SevenNet-0 (machine-learned potential) predicts that Ga5P2As3 [R3m] has an atomic volume of 22.5 A^3/atom. r2SCAN gives CoNi$_{2}$PtSi$_{4}$ [#6] an electronic density of states near the Fermi level (within about 0.4 eV) of 0.270 states/eV per atom. PBE gives Ge$_{6}$Mn$_{6}$Tb [#191] a formation energy from the elements of -0.31 eV/atom. MACE-MPA-0 (machine-learned potential) gives cubic Laves phase yttrium dialuminide (remark: without LO-TO splitting) an ω$_{max}$(Γ) of 317 cm^-1.